Calculated properties

Cs₂S₃ [Cmc2₁] was studied in DFT-PBEsol, where its hole conductivity effective mass (directional harmonic mean) equals 3.161 m0, its Voigt–Reuss–Hill shear modulus equals 6.53 GPa, its polycrystalline Young's modulus (Hill) equals 16.81 GPa, its isotropic Poisson ratio (VRH) equals 0.286 and its longitudinal sound velocity v_l (polycrystalline) equals 2.452 km s⁻¹.
Within DFT (LDA), an atomically thin sheet of SiPH₆F is found to have a hole conductivity effective mass (directional harmonic mean) of 3.543 m0.